Computed values

PBEsol+SOC run on A15 W3Si (space group No. 223) finished: density of states within about 0.4 eV of the Fermi level = 0.427 states/eV per atom
SCAN run on NiAg4 (space group No. 87) (remark: doubtful: it includes the strain energy of another functional's geometry) finished: formation energy = 0.18 eV per atom
PBEsol on HSE06 bands with spin–orbit coupling run on KNa2P (space group No. 225) finished: electron mobility at 300 K (mean over directions) = 274.4 cm²/(V s)
HLE17 run on HfS2Cl2 (space group No. 2) finished: hole mass (harmonic mean over directions) = 3.630 m_e
optB88-vdW run on Hf2Zr2CN (space group No. 65) finished: volume = 16.2 Å³ per atom
r²SCAN run on ZrNbB4 (space group No. 47), superlattice with 1/1 periodicity finished: volume = 9.7 Å³ per atom
vdW-DF-cx run on Hf6CNO (space group P312) finished: density of states within about 0.2 eV of the Fermi level = 0.663 states/eV per atom
HSE run on La4SnSe3 (space group No. 139), +1.6% axial strain in the [100] direction finished: volume = 30.5 Å³ per atom
HSE03 run on β1-trinickel silicide, uniaxial [110] strain of +2%, laterally clamped (remark: without LO-TO splitting) finished: highest zone-center phonon frequency = 322 cm⁻¹
PBEsol+DMFT run on Ti6O (space group No. 162), +1.2% axial strain in the [0001] direction finished: largest lasting moment of a d shell in the paramagnet = 0.124 μB, largest instantaneous moment of a d shell = 1.651 μB, mass enhancement of the quasiparticles = 1.257
r²SCAN run on Ag2InBS4 (space group No. 82), +3% (001) biaxial strain finished: volume = 20.5 Å³ per atom
PET-OMat-S (machine-learned potential) run on MnFe2Ni3 (space group No. 10) finished: shear modulus (Hill average) = 66.97 GPa, Young's modulus (Hill average) = 169.2 GPa, Poisson's ratio (Hill average) = 0.263, longitudinal speed of sound in a polycrystal = 5.008 km/s, transverse speed of sound in a polycrystal = 2.838 km/s, elastic Debye temperature = 417.4 K
GGA-PBEsol run on lithium hexafluoroplumbate (space group No. 162) finished: shear modulus (Hill average) = 32.38 GPa, Young's modulus (Hill average) = 81.53 GPa, elastic constant C11 = 90.26 GPa, elastic constant C12 = 30.95 GPa, elastic constant C13 = 42.27 GPa
LDA run on Li4OCl2 (space group No. 139) (remark: doubtful) finished: hole mass (harmonic mean over directions) = 1.640 m_e
PET-OMat-S (machine-learned potential) run on Ta3Co2Cu (space group No. 164) finished: volume = 14.5 Å³ per atom
r²SCAN+rVV10 run on tin ditelluride (space group No. 139) finished: computed band gap = 0.00 eV
HSE run on Cu3S2 (space group No. 155) (remark: without LO-TO splitting) finished: highest zone-center phonon frequency = 297 cm⁻¹
LDA run on ScInW2N6 (space group Pm), -3% biaxial strain in the (100) plane finished: volume = 13.4 Å³ per atom
MACE-MPA-0 (machine-learned potential) run on ordered Sn0.6Si0.3Ge0.1 (space group No. 160), -0.5% axial strain in the [11-20] direction finished: energy relative to the unstrained cell = 0.109 meV/atom, uniaxial stress, positive in tension = -0.238 GPa
PET-OMat-S (machine-learned potential) run on CaIrRuGe2 (space group No. 119) finished: shear modulus (Hill average) = 57.10 GPa, Young's modulus (Hill average) = 146.1 GPa, elastic constant C11 = 201.9 GPa, elastic constant C12 = 69.12 GPa, elastic constant C13 = 74.85 GPa, elastic constant C33 = 158.3 GPa
GGA-PBEsol run on CsRbNaIrCl6 (space group No. 216) finished: mean electron effective mass = 0.63 electron masses
PET-OMAD-S (machine-learned potential) run on ordered Cs0.5Rb0.5MgSb (space group No. 99) finished: volume = 34.2 Å³ per atom
r²SCAN run on YClBr2 (space group C2/m) finished: mean electronic relative permittivity = 2.940, long-wavelength refractive index (mean over directions) = 1.715
GGA-PBEsol run on HfTiB4 (space group Immm) finished: volume = 9.1 Å³ per atom